Calculated properties

4H-CSi, chlorine–arsenic defect pair (Cl_C–As_Si), 4H polytype, charge -1, spin 1/2, on the hexagonal site of C and the hexagonal site of Si, about C1 symmetry, nucleus: Cl with 2 Si at 2.12 to 2.40 Å, part of the defect, 2.4 Å from the atom with the most spin
functional: HSE06 hybrid DFT
remark: the isotropic part lacks core polarization; in a test radical the isotropic part was over 25% off the all-electron value
isotropic part of the ³⁵Cl hyperfine interaction: 18.9 MHz
axial part b of the chlorine-35 hyperfine interaction (where A∥ = a + 2b): 2.99 MHz